DFT results

At the GGA-PBEsol level, Gd-substituted wurtzite GaN (16.7% cation-site substitution) (Ga₄₀Gd₈N₄₈ SQS (one configuration), (0001) film strained biaxially by -3%, homogeneous +P to -P or reverse switching through the layered hexagonal structure) (remark: not checked against measurements) shows a polarization switching barrier of 516.0 meV per formula unit and an end-point energy difference of the switching path (final minus initial) at fixed dopant arrangement of 5.3 meV per formula unit.
At the HSE06 on r²SCAN+rVV10 geometries level, polar orthorhombic (Pca21) Hf₀.₅Zr₀.₅O₂ with Mn on 6.25% of the cation sites and compensating vacancies on 3.12% of the O sites (zero stress, one Hf₁₅Zr₁₅Mn₂O₆₂ SQS supercell, coherent switching, oxygen moving across the cation planes, Pbcm pathway) (remark: not checked against measurements) shows a polarization switching barrier of 164.4 meV per formula unit.
At the HSE06 on r²SCAN+rVV10 geometries level, ZrO₂ (polar orthorhombic, Pca2_1) co-doped with Y on 3.12% and Ga on 3.12% of cation sites, with charge-compensating vacancies on 1.56% of the O sublattice (zero stress, single Zr₃₀YGaO₆₃ SQS cell, homogeneous polarization switching with polar and spacer layers interchanged) (remark: not checked against measurements) shows a polarization switching barrier of 27.4 meV per formula unit.
According to GGA-PBEsol, polar o-ZrO₂ co-doped on the cation sublattice with Gd (12.5%) and Nb (12.5%) (σ = 0, Zr₂₄Gd₄Nb₄O₆₄ SQS (one configuration), homogeneous P reversal through P4_2/nmc) (remark: not checked against measurements) has a polarization switching barrier of 20.7 meV per formula unit, an end-point energy difference of the switching path (final minus initial) at fixed dopant arrangement of -3.2 meV per formula unit and a spontaneous polarization Ps (half the switched charge along c) of 52.6 μC cm⁻².
According to HSE06 on r²SCAN+rVV10 geometries, Zn/O co-substituted wurtzite Al₀.₇₅Sc₀.₂₅N (8.33% of cation sites Zn, 8.33% of anion sites O) (zero stress, single Al₃₂Sc₁₂Zn₄N₄₄O₄ SQS, homogeneous polarization switching via the nonpolar h-BN-like phase) (remark: not checked against measurements) has a polarization switching barrier of 134.4 meV per formula unit.
At the DFT-LDA level, wurtzite-type GaN with magnesium substituted on 8.33% and hafnium on 8.33% of the cation sites (zero stress, single Ga₄₀Mg₄Hf₄N₄₈ SQS, homogeneous polarization switching via the nonpolar h-BN-like phase) (remark: not checked against measurements) shows a polarization switching barrier of 333.3 meV per formula unit, an end-point energy difference of the switching path (final minus initial) at fixed dopant arrangement of 3.3 meV per formula unit and a spontaneous polarization Ps (half the switched charge along c) of 128.9 μC cm⁻².
At the DFT-LDA level, polar orthorhombic (Pca21) HfO2 with Sr on 3.12% of the cation sites and compensating vacancies on 1.56% of the O sites ((111) film at -1% biaxial strain, one quasi-random Hf31SrO63 cell, lowest unconstrained path found for polarization reversal in 32 formula units) (remark: not checked against measurements) shows a polarization switching barrier of 39.2 meV per formula unit.
At the DFT-LDA level, polar orthorhombic (Pca21) Hf0.5Zr0.5O2 with Mg on 3.12% of the cation sites and compensating vacancies on 1.56% of the O sites ((111) film at -3% biaxial strain, one quasi-random Zr16Hf15MgO63 cell, uniform polarization reversal with the polar and spacer layers swapping roles) (remark: not checked against measurements) shows a polarization switching barrier of 39.2 meV per formula unit, an end-point energy difference of the switching path (final minus initial) at fixed dopant arrangement of 33.0 meV per formula unit and a spontaneous polarization Ps (half the switched charge along c) of 57.2 μC cm⁻².
According to GGA-PBEsol, Si-doped polar orthorhombic HfO₂ (Pca2₁) with Si on 6.25% of cation sites (zero stress, one Hf₃₀Si₂O₆₄ SQS supercell, coherent switching, oxygen moving across the cation planes, Pbcm pathway) (remark: not checked against measurements) has a polarization switching barrier of 192.0 meV per formula unit, an end-point energy difference of the switching path (final minus initial) at fixed dopant arrangement of 0.1 meV per formula unit and a spontaneous polarization Ps (half the switched charge along c) of 80.2 μC cm⁻².
At the r²SCAN+rVV10 level, Lu-substituted wurtzite AlN (8.33% cation-site substitution) ((0001) film, +1% biaxial strain, one Al₄₄Lu₄N₄₈ SQS, lowest-barrier unconstrained switching path found, 48 f.u.) (remark: not checked against measurements) shows a polarization switching barrier of 77.0 meV per formula unit.
According to r²SCAN+rVV10, wurtzite-type GaN with zinc substituted on 16.7% and niobium on 8.33% of the cation sites (cell relaxed to zero stress, single Ga₃₆Zn₈Nb₄N₄₈ SQS, lowest-energy polarization inversion path found with no imposed uniformity, 48 f.u.) (remark: not checked against measurements) has a polarization switching barrier of 108.0 meV per formula unit.
According to DFT-LDA, Mg-substituted wurtzite ZnO (16.7% cation-site substitution) ((0001) film, +3% biaxial strain, one Zn₄₀Mg₈O₄₈ SQS, lowest-barrier unconstrained switching path found, 48 f.u.) (remark: not checked against measurements) has a polarization switching barrier of 49.3 meV per formula unit.
At the DFT-LDA level, polar orthorhombic (Pca21) Hf0.5Zr0.5O2 with Y on 6.25% of the cation sites and compensating vacancies on 1.56% of the O sites ((111) film at 0% biaxial strain, one quasi-random Hf15Zr15Y2O63 cell, uniform polarization reversal with oxygen crossing the cation planes, through Pbcm) (remark: not checked against measurements) shows a polarization switching barrier of 149.5 meV per formula unit, an end-point energy difference of the switching path (final minus initial) at fixed dopant arrangement of 3.1 meV per formula unit and a spontaneous polarization Ps (half the switched charge along c) of 66.4 μC cm⁻².
According to DFT-LDA, B-substituted wurtzite Al₀.₆₇Sc₀.₃₃N (8.33% cation-site substitution) ((0001) film, -2% biaxial strain, one Al₂₈Sc₁₆B₄N₄₈ SQS, lowest-barrier unconstrained switching path found, 48 f.u.) (remark: not checked against measurements) has a polarization switching barrier of 46.6 meV per formula unit.
According to HSE06 on r²SCAN+rVV10 geometries, wurtzite ZnO with Li on 16.7% of the cation sites and B on 16.7% of the cation sites (stress-free, one quasi-random Zn32Li8B8O48 cell, lowest unconstrained path found for polarization reversal in 48 formula units) (remark: not checked against measurements) has a polarization switching barrier of 59.7 meV per formula unit.
According to r2SCAN meta-GGA, polar orthorhombic (Pca21) Hf₀.₅Zr₀.₅O₂ with Ga on 6.25% of the cation sites and compensating vacancies on 1.56% of the O sites (biaxially strained (-1%) (001) film, single Hf₁₅Zr₁₅Ga₂O₆₃ SQS, coherent polarization reversal, O-crossing path through Pbcm (cation planes traversed)) (remark: not checked against measurements) has a polarization switching barrier of 147.1 meV per formula unit, an end-point energy difference of the switching path (final minus initial) at fixed dopant arrangement of 8.1 meV per formula unit and a spontaneous polarization Ps (half the switched charge along c) of 71.3 μC cm⁻².